Calculated properties

ReFeB (space group Pnma) / r²SCAN / largest atomic magnetic moment 2.35 μB / μ<sub>0M</sub> 0.00 T / magnitude of the spin polarisation P at the Fermi energy 0.0 % / energy change from FM to the most stable non-FM ordering -12.2 meV per magnetic atom
lanthanum bismuth manganese oxide LaBiMn<sub>2</sub>O<sub>6</sub> (space group R3) / PBE0 / largest atomic magnetic moment 4.08 μB / μ<sub>0M</sub> 0.77 T
rutile-type chromium(IV) oxide / r²SCAN+rVV10 / largest atomic magnetic moment 1.82 μB / μ<sub>0M</sub> 0.83 T / magnitude of the spin polarisation P at the Fermi energy 100 % / energy change from FM to the most stable non-FM ordering 64 meV per magnetic atom [experimental value: saturation magnetisation = 0.647 T (rutile, 293 K)]
UBe16C9 (space group R-3m) / r²SCAN (remark: the magnetic order is undecided) / largest atomic magnetic moment 0.07 μB / μ<sub>0M</sub> 0.01 T / magnitude of the spin polarisation P at the Fermi energy 33 % / energy change from FM to the most stable non-FM ordering 1 meV per magnetic atom
NiCu2Au (space group P4/mmm) / r²SCAN (remark: the magnetic order is undecided) / largest atomic magnetic moment 0.10 μB / μ<sub>0M</sub> 0.02 T / magnitude of the spin polarisation P at the Fermi energy 12 % / energy change from FM to the most stable non-FM ordering 0.0 meV per magnetic atom
calcium protactinium platinum phosphide CaPaPt<sub>2</sub>P<sub>2</sub> (space group P-3m1) / r²SCAN / largest atomic magnetic moment 0.51 μB / μ<sub>0M</sub> 0.09 T / magnitude of the spin polarisation P at the Fermi energy 21 % / energy change from FM to the most stable non-FM ordering 6 meV per magnetic atom
HfCu intermetallic (space group Pm-3m) / r²SCAN / largest atomic magnetic moment 0.33 μB / μ<sub>0M</sub> 0.25 T / magnitude of the spin polarisation P at the Fermi energy 25 % / energy change from FM to the most stable non-FM ordering 39 meV per magnetic atom
NaRa2Pt2 (space group R-3m) / r²SCAN / largest atomic magnetic moment 0.03 μB / μ<sub>0M</sub> 0.03 T / magnitude of the spin polarisation P at the Fermi energy 15 %